At the LDA level, monoclinic Mg$_{2}$MoWN$_{4}$ [C2/m] (remark: doubtful: it includes the strain energy of another functional's geometry) shows an energy of mixing from MgMoN2 and MgWN2 in the P63/mmc structure of -3.410 meV/atom.

At the HSE06 level, a (100)-oriented orthorhombic BaIr$_{2}$In$_{5}$ surface [Immm] (slab thickness = 4.3 Å) shows a density of states within about 0.2 eV of the Fermi level of 0.369 states/eV per atom.

According to LDA, a Mo$_{i}$ (q = 0) center in triclinic TlMo$_{2}$O$_{2}$Cl$_{7}$ [P-1] (24-atom simulation cell) has a net spin moment of the cell of 5.972 μB and a largest spin moment on one atom of 1.964 μB.

According to r²SCAN, monoclinic Ta$_{3}$MoAs$_{3}$P [Cm] has a volume of 16.6 Å³/atom.